When self-trapped holes (a peroxide at charge +2) in amorphous In-Ga-Zn oxide (In:Ga:Zn = 2:1:3) (VBM-site average) is calculated with DFT (r2SCAN) (remark: a learned potential made the glass; not checked against measurements, and a related check on crystals missed), the transition level above valence band (+2/0) is -0.14 eV.
We ran r2SCAN with HSE06 band edges on interstitial chromium (Cr_i) in fluorite CaF2 (remark: a lower state may be missing; less sure for a partly filled d or f shell; an unsure finite-size correction; the carriers may be the host's own; a charge may not be stable; the host's gap may be too narrow) and found that its transition level above valence band (+4/+3) is 0.39 eV and its transition level below conduction band (+4/+3) is 9.06 eV.
We ran DFT (r2SCAN) on rhenium replacing gallium (ReGa) in zincblende GaP [#216] (ground-state structure at each charge state q) (remark: not checked against measurements) and found that its transition level above valence band (+1/0) is 0.18 eV, its pressure coefficient of the transition level's height above the valence band (+1/0) is -16 meV/GPa and its pressure coefficient of the transition level's depth below the conduction band (+1/0) is -4 meV/GPa.
When interstitial gold (Au_i) in bixbyite La2O3 is calculated with hybrid DFT (HSE06) (remark: a lower state may be missing; spin-orbit coupling matters here, and is left out; the carriers may be the host's own; less sure for a partly filled d or f shell; r2SCAN misplaces the host's 4f levels; the host's gap may be too narrow; this method missed its lab check), the transition level above valence band (+3/+1) is 1.20 eV and the transition level below conduction band (+3/+1) is 3.74 eV.